PBEsol gives NiPd [P-6m2] a ħω_p,c of 6.056 eV, a product of resistivity and electron mean free path, averaged over directions of 5.312 10⁻¹⁶ Ω m², a ρλ figure of merit for basal-plane transport of 5.678 10⁻¹⁶ Ω m², a c-axis resistivity–mean free path product of 4.704 10⁻¹⁶ Ω m², a polycrystalline Poisson's ratio ν (Hill average) of 0.358 and a vL (polycrystal) of 5.208 km/s.
PBE predicts that 1T-TiTe2 [P-3m1] (remark: doubtful) has a ħω_p,c of 1.801 eV.